DFT results

BuNH2 adsorbed on Ru(0001), with a quarter layer of O in hcp hollows (2×2), coverage 0.99 per nm², intact / vdW-DF2 / length of the shortest adsorbate-to-surface N-Ru bond: 2.33 Å
Al4Ca (I4/mmm), Ca vacancy / RPBE + transition-state theory with r²SCAN vibrations (remark: the same calculation in r2SCAN missed its lab check on diffusion in compounds; a lower path may exist) / base-10 logarithm of the point-defect diffusivity (cm²/s) at 300 °C for migration within the basal plane: -23.0